First-principles data

* GaInZnO4 (#160), gadolinium incorporated on the zinc sublattice, modeled as ordered, q = +1 defects at 1E20/cm³, no phonon scattering by electrons or holes: r2SCAN + T-matrix and Boltzmann transport (remark: this method missed its lab check on dopants that give free carriers; the real, disordered material conducts heat much less well) avg. phonon-defect scattering rate (ΔM only, f = 0.5 THz) 0.011 ns⁻¹, avg. phonon-defect scattering rate (ΔM only, f = 1 THz) 0.23 ns⁻¹, avg. phonon-defect scattering rate (ΔM only, f = 1.5 THz) 1.9 ns⁻¹, avg. phonon-defect scattering rate (ΔM only, f = 2 THz) 16 ns⁻¹, avg. phonon-defect scattering rate (ΔM only, f = 3 THz) 42 ns⁻¹, avg. phonon-defect scattering rate (ΔM only, f = 4 THz) 43 ns⁻¹